{"formula": "Y5Sn3P", "sg": "P63/mcm", "xc": "DFT-r2SCAN", "shear modulus G [GPa]": 46.0, "elastic modulus (E) [GPa]": 113, "Poisson's ratio ν": 0.22, "mass density [g cm⁻³]": 5.72, "incompressibility K [GPa]": 66.0, "universal anisotropic index": 0.31}